Simulation summary

r2SCAN meta-GGA gives AuNi$_{3}$Ge$_{6}$ (R$\bar{3}$m, #166) a 3d-projected electron count per Ni site in the occupied bands of 8.9, a Ni 3d-band center vs. E$_{F}$ (occupied states) of -2.64 eV, a 5d-projected electron count per Au site in the occupied bands of 9.6, an Au 5d-band center vs. E$_{F}$ (occupied states) of -5.07 eV, a 4s-projected electron count per Ge site in the occupied bands of 1.5 and a Ge 4s-band center vs. E$_{F}$ (occupied states) of -8.89 eV.

r2SCAN meta-GGA predicts that BaCaPt2Sn2 (P-3m1) has a 5p-projected electron count per Ba site in the occupied bands of 6.0, a Ba 5p-band center vs. E$_{F}$ (occupied states) of -13.70 eV, a 5d-projected electron count per Pt site in the occupied bands of 9.2, a Pt 5d-band center vs. E$_{F}$ (occupied states) of -2.93 eV, a 5s-projected electron count per Sn site in the occupied bands of 1.6 and a Sn 5s-band center vs. E$_{F}$ (occupied states) of -7.42 eV.